compound; case; functional; remark; ²H quadrupole coupling constant C_Q [MHz]; EFG asymmetry parameter η
amorphous InGaZnO₄ cooled from the melt at 270 K/ps; "H atom (neighbours Ga at 1.71 Å (which has 4 O), In at 1.97 Å (5 O); nearest O at 2.42 and 2.52 Å) at an O vacancy holding one H (charge +1; as H on metal; the missing O was bonded to 2 In and 2 Ga; nearest metals Ga at 1.8 Å, In at 2.1 Å, Ga at 2.3 Å, In at 2.5 Å and In at 3.6 Å)"; LAK on r2SCAN geometries; "such values missed their lab check, which had only other elements; a learned potential made the glass"; 0.076; 0.05
amorphous In-Ga-Zn oxide (In:Ga:Zn = 2:1:1); "H atom (of a hydroxyl; nearest O at 0.968 and 2.55 Å; its O has In at 2.24 Å (which has 5 O), In at 2.35 Å (6 O), In at 2.48 Å (4 O)) at interstitial H (charge -1; as a hydroxyl; nearest metals In at 2.7 Å, In at 2.8 Å, In at 2.9 Å, Ga at 2.9 Å and Ga at 2.9 Å)"; r2SCAN; "such values missed their lab check, which had only other elements; a learned potential made the glass; metals trap two of the electrons, and in HSE06 such forms are almost never as stable as charge +1; includes a lasting rearrangement of the glass"; 0.300; 0.05
amorphous phase of In-Ga-Zn-O with 1:1:4 cation stoichiometry; "H atom (of a hydroxyl; nearest O at 0.971 and 2.39 Å; its O has Zn at 2.06 Å (which has 5 O), In at 2.12 Å (6 O)) at interstitial H (charge -1; as a hydroxyl; nearest metals In at 2.4 Å, Zn at 2.5 Å, In at 2.6 Å, Zn at 2.6 Å and Ga at 3.5 Å)"; HSE06 on r2SCAN geometries; "such values missed their lab check, which had only other elements; a learned potential made the glass; it may ionize in a larger cell; metals trap two of the electrons, and in HSE06 such forms are almost never as stable as charge +1"; 0.284; 0.03
amorphous phase of In-Ga-Zn-O with 5:1:3 cation stoichiometry; "H atom (neighbours In at 1.85 Å (which has 4 O), In at 2.17 Å (5 O); nearest O at 2.79 and 2.86 Å) at an O vacancy holding one H (charge +1; as H on metal; the missing O was bonded to 3 In and 1 Zn; nearest metals In at 1.9 Å, In at 2.5 Å, In at 2.5 Å, Zn at 2.6 Å and In at 3.3 Å)"; LAK on r2SCAN geometries; "such values missed their lab check, which had only other elements; a learned potential made the glass; includes a lasting rearrangement of the glass"; 0.057; 0.03
amorphous Ga-Zn-O with Ga:Zn = 2:1; "H atom (of a hydroxyl; nearest O at 1.017 and 1.59 Å; its O has Zn at 1.91 Å (which has 4 O), Zn at 1.95 Å (4 O), Zn at 2.07 Å (4 O)) at interstitial H (charge +1; as a hydroxyl; nearest metals Zn at 2.2 Å, Zn at 2.4 Å, Zn at 2.5 Å, Ga at 2.7 Å and Zn at 2.9 Å)"; HSE06 on r2SCAN geometries; "such values missed their lab check, which had only other elements; a learned potential made the glass"; 0.159; 0.04
amorphous In-Zn-O with In:Zn = 5:1; "H atom (of a hydroxyl; nearest O at 1.048 and 1.34 Å; its O has In at 2.17 Å (which has 6 O), In at 2.17 Å (5 O), In at 2.18 Å (5 O)) at interstitial H (charge -1; as a hydroxyl; nearest metals In at 2.7 Å, In at 2.8 Å, In at 2.8 Å, In at 2.8 Å and In at 2.9 Å)"; r2SCAN; "such values missed their lab check, which had only other elements; a learned potential made the glass; metals trap two of the electrons, and in HSE06 such forms are almost never as stable as charge +1; includes a lasting rearrangement of the glass"; 0.112; 0.01
amorphous In-Ga-O with In:Ga = 3:1; "H atom (of a hydroxyl; nearest O at 1.058 and 1.32 Å; its O has In at 2.08 Å (which has 6 O), In at 2.17 Å (6 O), In at 2.18 Å (6 O)) at interstitial H (charge -1; as a hydroxyl; nearest metals Ga at 2.5 Å, Ga at 2.5 Å, In at 2.5 Å, In at 2.6 Å and In at 2.7 Å)"; r2SCAN; "such values missed their lab check, which had only other elements; a learned potential made the glass; metals trap two of the electrons, and in HSE06 such forms are almost never as stable as charge +1"; 0.098; 0.19
amorphous phase of In-Ga-Zn-O with 4:2:3 cation stoichiometry; "H atom (of a hydroxyl; nearest O at 0.971 and 2.55 Å; its O has In at 2.22 Å (which has 6 O), In at 2.29 Å (6 O), In at 2.36 Å (7 O)) at interstitial H (charge +1; as a hydroxyl; nearest metals In at 2.7 Å, Ga at 2.7 Å, In at 2.8 Å, In at 2.8 Å and Ga at 3.2 Å)"; LAK on r2SCAN geometries; "such values missed their lab check, which had only other elements; a learned potential made the glass"; 0.287; 0.03
amorphous Ga-Zn-O with Ga:Zn = 5:1; "H atom (of a hydroxyl; nearest O at 0.996 and 1.74 Å; its O has Ga at 1.90 Å (which has 4 O), Ga at 1.93 Å (5 O)) at an O vacancy holding two H (charge +2; as one H on metal and a hydroxyl; the missing O was bonded to 2 Ga and 2 Zn; nearest metals Ga at 1.8 Å, Zn at 2.2 Å, Ga at 2.3 Å, Zn at 2.5 Å and Ga at 3.2 Å)"; LAK on r2SCAN geometries; "such values missed their lab check, which had only other elements; a learned potential made the glass"; 0.201; 0.07
amorphous In-Zn-O with In:Zn = 1:1; "H atom (neighbours In at 1.82 Å (which has 5 O), In at 2.04 Å (5 O); nearest O at 2.37 and 2.43 Å) at interstitial H (charge -1; as H on metal; nearest metals In at 1.8 Å, In at 2.0 Å, In at 2.9 Å, In at 2.9 Å and In at 3.0 Å)"; HSE06 on r2SCAN geometries; "such values missed their lab check, which had only other elements; a learned potential made the glass; usually not the lowest form at this charge"; 0.044; 0.64
amorphous In-Zn-O with In:Zn = 1:3; "H atom (neighbours Zn at 1.61 Å (which has 3 O), Zn at 1.86 Å (4 O); nearest O at 2.61 and 2.65 Å) at interstitial H (charge -1; as H on metal; nearest metals Zn at 1.6 Å, Zn at 1.9 Å, In at 2.9 Å, Zn at 3.0 Å and Zn at 3.0 Å)"; LAK on r2SCAN geometries; "such values missed their lab check, which had only other elements; a learned potential made the glass; usually not the lowest form at this charge"; 0.065; 0.19
amorphous In-Ga-O with In:Ga = 1:5; "H atom (neighbours Ga at 1.61 Å (which has 5 O); nearest O at 2.51 and 2.71 Å) at interstitial H (charge -1; as H on metal; nearest metals Ga at 1.6 Å, Ga at 2.6 Å, Ga at 3.1 Å, Ga at 3.2 Å and Ga at 3.3 Å)"; HSE06 on r2SCAN geometries; "such values missed their lab check, which had only other elements; a learned potential made the glass; usually not the lowest form at this charge"; 0.062; 0.06